Relaxed structures from a DFT study of an N dangling bond (backed by three Ga) near the interface of Al2O3 on GaN(0001)

They can include metastable forms and reference structures, such as a clean host or a free molecule. Learned potentials proposed many of the starting structures, and made any amorphous part.

A reaction's end (Al52Ga75H4N75O79), relaxed in HSE06:
285
Lattice="11.4785 0 0 -0.4415 11.47 0 -0.3313 -0.3754 23.6772" pbc="T T T"
N 7.861 5.5 0.042
N 0.793 10.09 0.038
N 8.741 2.459 0.116
N 2.525 4.007 0.078
N 10.955 4.787 0.125
N 6.539 0.175 0.236
N 0.336 1.69 0.196
N 4.747 6.268 0.171
N 6.962 8.557 0.152
N 3.904 9.367 0.186
N 1.683 7.065 0.256
N 10.045 7.834 0.29
N 9.156 10.891 0.281
Ga 5.159 1.486 0.674
Ga 2.158 2.197 0.703
Ga 7.355 3.741 0.674
Ga 2.545 10.629 0.742
Ga 10.476 3.011 0.772
Ga 4.31 4.472 0.75
Ga 1.225 5.245 0.801
Ga 9.577 6.005 0.801
Ga 6.555 6.753 0.771
Ga 3.481 7.576 0.819
Ga 0.341 8.359 0.834
Ga 5.668 9.83 0.827
Ga 10.966 11.339 0.798
Ga 8.301 0.732 0.852
Ga 8.685 9.086 0.882
N 5.185 1.445 2.664
N 2.113 2.205 2.673
N 10.503 2.975 2.723
N 7.396 3.732 2.675
N 4.307 4.493 2.713
N 1.228 5.266 2.744
N 6.531 6.79 2.731
N 2.541 10.625 2.707
N 10.954 11.377 2.74
N 8.289 0.694 2.778
N 9.613 6.018 2.752
N 3.437 7.566 2.756
N 0.354 8.333 2.768
N 8.724 9.094 2.805
N 5.648 9.857 2.763
Ga 3.433 0.939 3.342
Ga 5.64 3.219 3.331
Ga 6.508 0.188 3.366
Ga 0.354 1.7 3.359
Ga 8.727 2.488 3.369
Ga 2.549 3.979 3.36
Ga 10.942 4.753 3.387
Ga 7.841 5.502 3.359
Ga 4.763 6.276 3.357
Ga 1.673 7.047 3.393
Ga 10.059 7.806 3.389
Ga 6.957 8.571 3.404
Ga 3.869 9.36 3.371
Ga 0.796 10.115 3.401
Ga 9.18 10.886 3.398
N 6.519 0.183 5.316
N 3.424 0.937 5.302
N 0.348 1.694 5.316
N 8.741 2.471 5.325
N 5.643 3.226 5.292
N 2.54 3.984 5.319
N 10.944 4.75 5.34
N 7.849 5.518 5.311
N 4.76 6.291 5.311
N 1.665 7.043 5.341
N 10.063 7.808 5.339
N 6.967 8.588 5.346
N 3.867 9.357 5.322
N 0.785 10.107 5.345
N 9.186 10.882 5.345
Ga 5.187 1.449 5.947
Ga 7.407 3.739 5.949
Ga 4.315 4.5 5.925
Ga 6.531 6.796 5.948
Ga 11.392 -0.083 5.991
Ga 8.289 0.682 5.96
Ga 2.105 2.202 5.973
Ga 10.51 2.963 5.977
Ga 1.225 5.261 5.986
Ga 9.611 6.024 5.964
Ga 3.433 7.568 5.95
Ga 0.345 8.322 5.986
Ga 8.746 9.092 5.972
Ga 5.635 9.871 5.957
Ga 2.545 10.63 5.973
N -0.073 -0.094 7.947
N 8.294 0.67 7.912
N 5.175 1.452 7.893
N 2.097 2.201 7.934
N 10.52 2.952 7.938
N 7.414 3.741 7.898
N 4.313 4.512 7.868
N 9.608 6.021 7.914
N 6.542 6.814 7.893
N 3.427 7.574 7.9
N 0.348 8.313 7.939
N 8.766 9.091 7.922
N 5.633 9.882 7.903
N 2.534 10.63 7.921
N 1.218 5.26 7.958
Ga 8.738 2.454 8.535
Ga 5.635 3.236 8.501
Ga 2.571 3.979 8.541
Ga 4.769 6.3 8.487
Ga 6.979 8.617 8.511
Ga 3.864 9.365 8.536
Ga 6.512 0.203 8.55
Ga 3.423 0.932 8.581
Ga 0.35 1.67 8.627
Ga 10.905 4.749 8.576
Ga 7.844 5.529 8.554
Ga 1.678 7.056 8.572
Ga 10.067 7.789 8.581
Ga 0.792 10.084 8.61
Ga 9.195 10.88 8.574
N 5.632 3.258 10.426
N 4.784 6.321 10.41
N 6.991 8.67 10.443
N 6.489 0.251 10.497
N 3.399 0.929 10.536
N 8.741 2.459 10.471
N 2.6 3.979 10.502
N 7.815 5.535 10.516
N 10.071 7.755 10.535
N 3.854 9.378 10.477
N 9.22 10.888 10.521
N 0.346 1.638 10.624
N 10.876 4.746 10.55
N 1.699 7.03 10.557
N 0.805 10.02 10.576
Ga 7.392 3.721 11.046
Ga 1.223 5.218 11.002
Ga 10.474 2.932 11.139
Ga 4.377 4.558 11.069
Ga 6.514 6.874 11.065
Ga 3.492 7.589 11.08
Ga 8.776 9.111 11.086
Ga 5.633 9.925 11.056
Ga 8.282 0.676 11.163
Ga 5.149 1.524 11.161
Ga 2.124 2.217 11.202
Ga 0.341 8.238 11.249
Ga 2.541 10.616 11.206
Ga 9.535 6.023 11.268
Ga -0.508 11.272 11.292
H 8.321 0.639 12.703
O 1.093 5.034 12.834
O 6.592 7.394 12.828
O 4.803 1.935 12.933
O 7.314 3.375 12.87
O 4.759 4.775 12.919
O 3.89 7.51 12.88
O 9.083 8.966 12.916
O 5.335 9.997 12.872
O 1.839 2.464 13.043
O 10.392 3.009 13.077
O 9.037 6.14 13.131
O -0.24 10.711 13.09
O 2.561 10.841 13.094
O 0.229 7.856 13.16
Al 5.6 3.304 13.741
Al 8.149 7.678 13.658
Al 0.507 3.593 13.785
Al 5.302 8.385 13.8
Al 8.72 2.907 13.882
Al 4.033 6.077 13.911
Al 0.836 6.38 13.937
Al 4.17 10.892 13.934
Al 10.575 9.209 14.063
Al 1.132 11.14 14.307
Al 2.833 2.403 14.531
O 8.653 1.334 14.746
O -0.291 5.239 14.826
O 2.431 6.202 14.753
O 6.973 8.624 14.846
Al 9.337 5.742 14.911
O 5.528 0.472 15.008
O 4.119 3.582 15.002
O 4.259 9.422 14.97
O 5.089 6.867 15.052
O 9.642 7.627 15.101
O 0.417 0.785 15.173
O 3.037 0.752 15.224
O 6.654 2.979 15.22
O 8.97 4.025 15.176
O 0.709 9.628 15.233
O 9.447 10.252 15.209
Al 10.144 0.507 15.364
O 1.348 3.148 15.355
Al 7.021 1.174 15.582
O 7.527 5.946 15.662
Al 7.969 9.641 15.931
Al 6.504 7.328 16.118
Al 7.462 4.224 16.286
Al 4.498 0.842 16.496
Al 2.423 6.491 16.503
O 7.259 11.094 16.543
Al 0.623 1.976 16.634
Al -0.16 5.069 16.628
Al 4.344 3.956 16.729
Al 4.071 9.159 16.658
O 10.326 1.452 16.832
O 2.587 8.218 16.838
O 0.749 6.5 16.89
Al 0.973 9.092 16.886
O 9.731 5.827 16.958
Al 9.615 7.61 17.019
O 7.97 8.28 17.077
O 6.149 1.432 17.197
O 3.817 2.364 17.293
O 5.327 8.055 17.347
O 5.921 4.515 17.37
O 3.23 5.214 17.41
O 10.765 8.899 17.436
O -0.008 3.56 17.508
O 3.975 10.753 17.457
O 8.507 3.822 17.769
Al 9.56 2.46 18.022
Al 7.149 0.36 18.064
O 1.498 1.397 18.121
O 1.547 9.853 18.471
O 8.496 1.181 18.746
Al 9.061 5.358 18.695
Al 3.303 2.326 18.981
O 9.694 7.217 18.998
Al 5.067 7.683 19.063
Al 10.271 9.309 19.116
Al 1.528 -0.021 19.204
Al 5.89 4.641 19.197
O 5.906 10.796 19.244
O -0.635 11.024 19.313
Al 0.308 3.47 19.381
O 2.134 3.68 19.354
O 10.706 4.961 19.448
Al 2.927 5.324 19.374
O 4.646 6.015 19.417
O 3.74 8.816 19.422
O 8.681 10.12 19.367
Al 4.087 10.654 19.355
O 10.556 2.202 19.5
O 1.669 6.646 19.458
O 3.388 0.603 19.598
Al 9.856 0.505 19.68
O 4.807 3.279 19.677
O 7.534 5.203 19.706
Al 1.935 8.449 19.651
Al -0.202 6.667 19.814
O 6.487 8.104 19.943
Al 7.109 9.692 19.871
O 0.107 8.502 20.08
O 1.578 -0.282 21.135
O 0.535 3.629 21.31
O 3.047 5.137 21.302
O 3.972 10.623 21.32
O 9.313 0.633 21.412
O 6.732 2.103 21.353
O 3.402 2.286 21.547
O 5.804 4.78 21.536
O 2.034 8.653 21.469
Al 5.238 2.95 21.561
O 8.961 3.86 21.588
O 10.775 6.318 21.555
O 7.239 9.759 21.639
Al 3.161 0.456 21.674
Al 7.601 5.132 21.653
O 8.016 6.923 21.728
O 4.825 7.645 21.747
O 10.027 9.263 21.745
Al 0.474 9.595 21.766
Al 8.344 2.139 21.906
Al 2.234 3.646 21.863
Al 10.606 4.521 21.918
Al 6.627 8.071 21.891
Al 4.476 5.899 21.986
Al 3.659 9.007 22.008
Al 9.625 7.527 22.142
Al 8.763 10.478 22.139
H 6.243 -0.232 22.894
H -0.017 1.294 22.855
H 1.348 6.717 22.915
N 3.092 0.514 23.652
N 5.258 2.868 23.654

A reaction's end (Al52Ga75H4N75O79), relaxed in HSE06:
285
Lattice="11.4785 0 0 -0.4415 11.47 0 -0.3313 -0.3754 23.6772" pbc="T T T"
N 3.475 0.898 0.04
N 7.891 5.488 0.05
N 0.401 1.623 0.131
N 8.78 2.443 0.134
N 2.557 3.989 0.068
N 10.988 4.756 0.142
N 0.805 10.035 0.13
N 4.764 6.268 0.175
N 6.974 8.554 0.151
N 3.914 9.367 0.181
N 6.562 0.17 0.254
N 1.698 7.045 0.272
N 10.056 7.806 0.316
N 9.175 10.879 0.303
Ga 5.194 1.485 0.717
Ga 2.116 2.173 0.715
Ga 10.586 2.907 0.727
Ga 7.403 3.726 0.69
Ga 4.326 4.464 0.756
Ga 1.253 5.217 0.813
Ga 9.607 5.967 0.822
Ga 6.58 6.745 0.774
Ga 3.493 7.572 0.826
Ga 5.682 9.825 0.835
Ga 2.557 10.623 0.781
Ga 10.994 11.382 0.82
Ga 8.329 0.722 0.871
Ga 0.346 8.323 0.887
Ga 8.703 9.08 0.896
N 5.207 1.439 2.691
N 2.137 2.199 2.704
N 10.521 2.956 2.72
N 7.41 3.72 2.683
N 4.323 4.484 2.717
N 6.544 6.778 2.734
N 2.555 10.614 2.734
N 8.301 0.681 2.795
N 1.247 5.248 2.753
N 9.625 5.998 2.767
N 3.448 7.557 2.761
N 0.362 8.305 2.808
N 8.731 9.077 2.818
N 5.657 9.847 2.769
N 10.961 11.352 2.777
Ga 5.657 3.213 3.346
Ga 6.524 0.176 3.381
Ga 3.446 0.933 3.357
Ga 0.368 1.685 3.356
Ga 8.752 2.477 3.369
Ga 2.566 3.964 3.374
Ga 10.956 4.724 3.384
Ga 7.852 5.489 3.368
Ga 4.775 6.266 3.361
Ga 1.687 7.025 3.409
Ga 10.061 7.785 3.407
Ga 6.965 8.559 3.412
Ga 3.881 9.348 3.386
Ga 0.802 10.098 3.415
Ga 9.191 10.87 3.412
N 6.519 0.17 5.328
N 3.43 0.924 5.316
N 0.35 1.681 5.325
N 8.739 2.461 5.332
N 5.646 3.217 5.304
N 2.547 3.975 5.334
N 10.945 4.738 5.343
N 7.847 5.506 5.321
N 4.763 6.28 5.316
N 3.872 9.342 5.334
N 1.67 7.028 5.354
N 10.059 7.794 5.354
N 6.964 8.576 5.355
N 0.788 10.09 5.358
N 9.18 10.867 5.36
Ga 4.319 4.492 5.933
Ga 8.289 0.673 5.967
Ga 5.19 1.439 5.953
Ga 2.104 2.188 5.973
Ga 10.509 2.951 5.974
Ga 7.408 3.728 5.96
Ga 1.224 5.247 5.989
Ga 9.611 6.009 5.968
Ga 6.53 6.785 5.959
Ga 3.436 7.554 5.96
Ga 0.344 8.306 5.989
Ga 8.742 9.079 5.982
Ga 5.637 9.86 5.968
Ga 2.547 10.616 5.975
Ga 10.949 11.373 5.987
N -0.086 -0.111 7.941
N 8.28 0.662 7.921
N 5.17 1.445 7.899
N 2.089 2.188 7.937
N 10.504 2.944 7.937
N 7.399 3.733 7.914
N 4.309 4.505 7.878
N 9.594 6.01 7.919
N 6.529 6.807 7.906
N 3.421 7.562 7.909
N 0.337 8.298 7.941
N 8.75 9.078 7.931
N 5.624 9.877 7.915
N 2.527 10.615 7.921
N 1.205 5.251 7.961
Ga 8.724 2.445 8.539
Ga 5.621 3.224 8.516
Ga 2.563 3.972 8.528
Ga 4.759 6.29 8.501
Ga 6.963 8.611 8.526
Ga 3.857 9.355 8.54
Ga 6.499 0.198 8.564
Ga 3.419 0.916 8.568
Ga 0.33 1.655 8.606
Ga 10.891 4.739 8.572
Ga 7.831 5.522 8.565
Ga 1.668 7.046 8.572
Ga 10.054 7.778 8.582
Ga 0.781 10.071 8.599
Ga 9.182 10.869 8.569
N 4.762 6.311 10.429
N 6.458 0.258 10.517
N 3.388 0.907 10.523
N 8.714 2.451 10.477
N 5.601 3.245 10.452
N 2.584 3.973 10.485
N 10.852 4.739 10.547
N 7.79 5.532 10.531
N 10.048 7.748 10.536
N 6.96 8.669 10.461
N 3.838 9.37 10.477
N 9.195 10.876 10.513
N 0.311 1.621 10.597
N 1.683 7.021 10.558
N 0.787 10.006 10.558
Ga 7.367 3.714 11.049
Ga 1.202 5.208 10.981
Ga 2.096 2.194 11.117
Ga 10.451 2.922 11.123
Ga 4.35 4.551 11.082
Ga 6.49 6.874 11.082
Ga 3.472 7.588 11.081
Ga 8.752 9.104 11.086
Ga 5.603 9.933 11.08
Ga 8.263 0.664 11.167
Ga 5.106 1.52 11.185
Ga 0.319 8.23 11.243
Ga 2.517 10.597 11.198
Ga 9.514 6.021 11.276
Ga -0.532 11.25 11.27
H 8.309 0.594 12.701
O 1.076 4.995 12.812
O 1.85 2.401 12.942
O 7.275 3.353 12.871
O 4.734 4.772 12.947
O 6.538 7.4 12.85
O 3.868 7.548 12.888
O 9.035 8.953 12.915
O 5.272 10.055 12.889
O 4.674 1.976 12.985
O -0.276 10.633 13.049
O 10.385 3.005 13.067
O 9.001 6.146 13.14
O 0.196 7.812 13.135
O 2.509 10.815 13.079
Al 0.562 3.503 13.689
Al 8.101 7.678 13.668
Al 5.592 3.314 13.779
Al 5.265 8.45 13.812
Al 8.704 2.936 13.883
Al 4.043 6.113 13.896
Al 0.836 6.352 13.902
Al 4.09 10.963 13.99
Al 10.529 9.173 14.056
Al 1.073 11.065 14.269
Al 2.958 2.325 14.354
O 8.62 1.342 14.693
O 2.435 6.167 14.717
O -0.29 5.321 14.857
Al 9.349 5.774 14.916
O 6.935 8.649 14.853
O 5.544 0.512 15.028
O 0.385 0.802 15.021
O 4.251 9.479 14.997
O 4.153 3.505 15.054
O 5.042 6.896 15.09
O 9.578 7.663 15.109
O 3.109 0.7 15.162
O 6.676 2.999 15.232
O 1.436 3.132 15.207
O 8.95 4.07 15.162
O 0.652 9.545 15.208
O 9.422 10.281 15.187
Al 10.128 0.539 15.278
Al 7.034 1.197 15.593
O 7.507 5.982 15.713
Al 7.953 9.67 15.915
Al 6.471 7.364 16.136
Al 7.455 4.252 16.293
Al 0.617 2.068 16.429
Al 2.511 6.509 16.443
Al 4.505 0.882 16.526
Al -0.115 5.217 16.637
O 7.263 11.121 16.552
O 10.311 1.621 16.664
Al 4.086 9.21 16.681
Al 4.315 3.912 16.772
O 0.781 6.735 16.798
O 2.674 8.204 16.792
Al 0.918 8.785 16.796
O 9.748 5.875 16.962
Al 9.529 7.643 17.054
O 7.914 8.337 17.097
O 6.18 1.466 17.221
O 3.847 2.341 17.447
O 0.17 3.686 17.432
O 5.902 4.502 17.392
O 3.193 5.207 17.408
O 5.326 8.097 17.381
O 10.702 8.91 17.43
O 3.974 10.796 17.509
O 1.45 1.266 17.708
O 8.525 3.844 17.765
Al 9.557 2.459 17.976
Al 7.172 0.381 18.078
O 1.502 9.717 18.358
Al 1.564 -0.058 18.724
O 8.571 1.16 18.722
Al 9.073 5.37 18.697
O 9.657 7.206 19.016
Al 5.068 7.705 19.089
Al 10.339 9.349 19.115
Al 3.465 2.344 19.191
Al 5.928 4.659 19.207
Al 0.355 3.524 19.315
O 5.927 10.818 19.27
O 10.647 2.214 19.385
O 2.198 3.635 19.361
O 10.735 4.983 19.388
Al 2.928 5.333 19.37
O 4.655 6.018 19.406
O 8.764 10.156 19.39
Al 4.084 10.666 19.387
O -0.488 11.049 19.39
O 1.66 6.643 19.457
O 3.728 8.838 19.456
O 3.17 0.524 19.582
Al 1.909 8.452 19.64
Al 9.951 0.533 19.689
O 7.559 5.206 19.72
O 4.933 3.261 19.758
Al -0.236 6.67 19.837
O 6.5 8.136 19.949
Al 7.168 9.712 19.867
O 0.094 8.48 20.094
O 0.561 3.682 21.259
O 3.073 5.136 21.291
O 3.94 10.686 21.323
O 9.36 0.642 21.393
O 6.792 2.09 21.383
O 2.015 8.796 21.441
O 3.414 2.268 21.465
O 1.395 -0.125 21.649
Al 5.332 2.968 21.634
O 8.998 3.856 21.587
O 5.836 4.805 21.566
O 10.765 6.301 21.564
O 7.283 9.771 21.636
Al 7.635 5.136 21.676
O 8.022 6.931 21.735
O 4.819 7.665 21.732
Al 3.15 0.483 21.8
O 10.05 9.256 21.796
Al 8.405 2.131 21.938
Al 2.239 3.65 21.86
Al 6.643 8.089 21.894
Al 0.432 9.562 21.905
Al 10.637 4.5 21.954
Al 4.492 5.909 21.998
Al 3.662 9.038 22.007
Al 9.627 7.513 22.176
Al 8.797 10.503 22.165
H 0.829 0.446 22.257
H 6.272 -0.217 22.913
H 1.339 6.69 22.932
N 5.288 2.864 23.66
